Computed values

a-InGaZnO4 with interstitial H, mean value over the sites by HSE06 (relaxed in HSE06) (remark: a learned potential made the glass; not checked against measurements; leaves out levels buried in the valence band, so may be too shallow; some of its traps are shallow in r2SCAN, and may ionise in a larger cell) => filled Kohn-Sham defect level relative to the conduction band minimum (charge -1, as a hydroxyl beside two trapped electrons) -1.01 eV